Simulation summary

KY(TeO₃)₂ (space group Pnma) | revTPSS | enthalpy of formation -1.90 eV atom⁻¹
Sc5Sn3 (space group P63/mcm) | r2SCAN, corrected for spin-orbit coupling | enthalpy of formation -0.75 eV atom⁻¹
CoP (space group Pnma) | r²SCAN | enthalpy of formation -0.50 eV atom⁻¹ [measured: formation enthalpy -35 kcal/mol (298 K)]
Ba₃GeS₅ (space group Pnma) | optB86b-vdW | enthalpy of formation -1.74 eV atom⁻¹